With r2SCAN, we obtain for zinc-blende GeSi in F-43m a largest shear thickness coupling k2 of 0.0 %, a largest clamped film e31f of 0.04 C/m² and a largest harvesting figure of 0 GPa.

With r2SCAN, we obtain for Hf2Pd2InSb in I-42d a largest shear thickness coupling k2 of 0.1 %, a largest clamped film e31f of 0.12 C/m² and a largest harvesting figure of 0.07 GPa.

Calculations on CrAsTe in P2$_{1}$3 with r2SCAN and PBEsol+U yield a largest shear thickness coupling k2 of 0.0 %, a largest clamped film e31f of 0.06 C/m² and a largest harvesting figure of 0.02 GPa.

Calculations on CuSCN in P63mc with r2SCAN yield a largest shear thickness coupling k2 of 0.2 %, a largest clamped film e31f of 0.07 C/m² and a largest harvesting figure of 0.1 GPa.